First-principles data

## AgPb2As3 (Cc, No. 9)
PET-OMat-S (machine-learned potential) results
G_H: 10.39 GPa
E_Hill: 28.75 GPa
polycrystalline Poisson's ratio ν (Hill average): 0.384
isotropic aggregate V_P: 2.874 km/s
aggregate shear-wave velocity V_S: 1.247 km/s
Debye temperature derived from elastic moduli: 133.6 K

## Mn6CN2 (P-31m, No. 162), at 10 GPa
MACE-MPA-0 (machine-learned potential) results
G_H: 105.3 GPa
E_Hill: 271.3 GPa
elastic stiffness c11: 320.0 GPa
elastic stiffness c12: 141.7 GPa
elastic stiffness c13: 158.1 GPa
elastic stiffness c33: 381.0 GPa